Formula	Space group	System	Theory	Result	measured
Na3VF6	P21/c	-	DFT-PBE	largest site-resolved magnetic moment 1.51 Bohr magnetons; μ_0M_s 0.18 T; FM stabilisation energy against the most favourable competing order 0.0 meV per magnetic atom	-
manganese trifluoride (MnF3)	P6/m	-	r²SCAN+U fit to orders	magnon band width W_mag (fit to spin configurations) 58 meV; θCW (fit to energies of magnetic configurations) 264 K; spin-wave stiffness D from energy mapping 67 meV Å²	MnF3 (C2/c): Curie-Weiss temperature = 8 K
BeVF4	Cmcm	-	r²SCAN+U	calculated minimum direct band gap 3.57 eV	-
cesium pentazolate (CsN5)	I4cm	-	derived from VASP (r²SCAN) and from the RPA on formation and cohesion (on r²SCAN's orbitals)	formation energy difference (RPA − DFT) 0.14 eV atom⁻¹	-
thallium indium disulfide (TlInS2)	Cmc2_1	-	r²SCANh	net spin moment 0.00 μB per atom	-
B19 MoIr	Pmma	-	DFT-PBE	crystal density 15.99 g/cm³; energy relative to competing phases -105 meV atom⁻¹; E_coh 7.16 eV atom⁻¹; DOS at the Fermi level 0.69 per eV per atom	-
Hf2SiO6	C2/c	-	DFT-PBE	average volume per atom 12.1 Å³ per atom	-
CaMg3S4	Pmn2_1	-	r²SCANh	formation enthalpy -1.80 eV atom⁻¹	-
Tl2MgHfS4	C2/c	-	r²SCAN+rVV10	crystal density 6.74 g/cm³; energy relative to competing phases 13 meV atom⁻¹; E_coh 4.48 eV atom⁻¹	-
InAlSnCl6	Pna2_1	-	HSEsol	average volume per atom 34.1 Å³ per atom	-
dichromium nitride (Cr2N)	P-31m	-	DFT-r2SCAN	crystal density 6.26 g/cm³; energy relative to competing phases 170 meV atom⁻¹; E_coh 4.33 eV atom⁻¹; DOS at the Fermi level 0.34 per eV per atom	density = 6.51 g/cm³ (hexagonal, theoretical), cohesive energy = 4.78 eV per atom (hexagonal, atomization enthalpy at 298 K, thermochemical cycle)
Cu2MgTiO4	Pnnm	NM calculation	DFT-r2SCAN	bulk modulus K 151 GPa	-
Hg5S3	C2	-	HSE06+D3	average volume per atom 23.9 Å³ per atom	-
LaCoNi4	P-6m2	-	DFT-r2SCAN	net spin moment 0.51 μB per atom	-
K2RuSbO6	R3	-	DFT-r2SCAN	formation enthalpy -1.56 eV atom⁻¹	-
AgCuO2	C2/m	-	r²SCAN+rVV10	shear elastic modulus 21 GPa; Young's modulus 57 GPa	-